Computed values

Si₂N₂O (disilicon dinitride oxide) in Cmc2₁, (110) facet, 14.0 Å film
functional: PBE+D3(BJ)
remark: doubtful: it includes the strain energy of another functional's geometry
surface energy: 2.05 J/m2

ordered ZnS₀.₅Se₀.₅ in P3m1
functional: DFT (PBEsol)
energy of formation: -0.73 eV/atom